Task: estimate the DFT-HSE06 result for H replacing O (HO) (next to 1 Cu) in calcium copper oxide Ca2CuO3 in Immm (x_H = 6.67%) (remark: doubtful: the average over energy may be far from the value at the Fermi level itself, and can even change the other way).
Answer: DOS within ~0.4 eV of EF 0.105 states/eV per atom

Task: estimate the DFT-r2SCAN result for the strontium iron gold oxide Sr2FeAuO6 in R-3 (remark: not the ground state).
Answer: max. atomic spin moment ms 3.815 μB